G0W0 with the Bethe-Salpeter equation (from r2SCAN) run on sodium tantalate (NaTaO3) [R-3] finished: theoretical optical band gap (G0W0-BSE) = 5.65 eV, lowest zero-momentum exciton energy E_X (G0W0/BSE) = 5.69 eV, theoretical exciton binding energy E_b accounted for in the optical band gap = 1.50 eV; vs experimental value: NaTaO3 (orthorhombic, Pnma): band gap 4.1 eV (direct)
G0W0 with the Bethe-Salpeter equation (from r2SCAN) run on Mg4CdO5 [C2/m] (remark: estimated for the indirect exciton, with the direct one at 5.45 eV) finished: theoretical optical band gap (G0W0-BSE) = 4.94 eV